crystal  space group  system  method  remark  result  measured
CuO  F-43m  +1.2% uniaxial strain along [110]  DFT (LDA)  -  wavenumber of the lowest-lying optical phonon at the Brillouin zone centre (negative if imaginary) 378.2 cm-1  -
orthorhombic RhW  Pmma, no. 51  -  DFT-PBEsol  -  wavenumber of the lowest-lying optical phonon at the Brillouin zone centre (negative if imaginary) 88.80 cm-1; electron-phonon coupling strength λ 0.486; electron mean free path λ (300 K) 7.062 nm  -
orthorhombic SiSSe  Ima2, no. 46  +1% biaxial strain in the (010) plane  PET-OMAD-S+D3(BJ) (machine-learned potential)  doubtful: it relaxed to a cell whose proportions differ from the given one's by over 8%  wavenumber of the lowest-lying optical phonon at the Brillouin zone centre (negative if imaginary) 74.13 cm-1  -
Sc3Pd2Cu  P4/mmm  -  MACE-MPA-0 (machine-learned potential)  -  wavenumber of the lowest-lying optical phonon at the Brillouin zone centre (negative if imaginary) 74.49 cm-1  -
monoclinic SbBiTeSe2  Cm, no. 8  -  rVV10  -  wavenumber of the lowest-lying optical phonon at the Brillouin zone centre (negative if imaginary) 34.62 cm-1  -
monoclinic InLi5O4  C2/m, no. 12  -  DFT-r2SCAN  -  wavenumber of the lowest-lying optical phonon at the Brillouin zone centre (negative if imaginary) 134.6 cm-1; mean high-frequency relative permittivity 3.236; orientationally averaged refractive index in the long-wavelength limit 1.799  -
tetragonal Ga3AgBa  I-4m2, no. 119  on the lattice of BaMgGa3  PET-MAD-S 1.6 (machine-learned potential)  -  wavenumber of the lowest-lying optical phonon at the Brillouin zone centre (negative if imaginary) 55.02 cm-1  -
tetragonal NaLiSO4 (lithium sodium sulfate)  I-4, no. 82  -  DFT-PBEsol  -  wavenumber of the lowest-lying optical phonon at the Brillouin zone centre (negative if imaginary) 104.8 cm-1; mean high-frequency relative permittivity 2.138; orientationally averaged refractive index in the long-wavelength limit 1.462; refractive index difference ne − no 0.004  NaLiSO4 (trigonal 3m, P31c): refractive index 1.495 (along c)
cubic CaNaP  F-43m, no. 216  -  PET-OMat-S+D3(BJ) (machine-learned potential)  -  wavenumber of the lowest-lying optical phonon at the Brillouin zone centre (negative if imaginary) 204.9 cm-1  -
BaCa2Zn  P4/mmm  -  DFT-PBEsol  -  wavenumber of the lowest-lying optical phonon at the Brillouin zone centre (negative if imaginary) 40.64 cm-1  -
monoclinic ordered Cd0.25Hg0.5Zn0.25S  Cm, no. 8  -  DFT-HSE06  -  wavenumber of the lowest-lying optical phonon at the Brillouin zone centre (negative if imaginary) 27.33 cm-1  -
monoclinic AlAuSe2O8  C2/m, no. 12  -  DFT-r2SCAN  -  wavenumber of the lowest-lying optical phonon at the Brillouin zone centre (negative if imaginary) -76.35 cm-1; mean high-frequency relative permittivity 3.011; orientationally averaged refractive index in the long-wavelength limit 1.735  -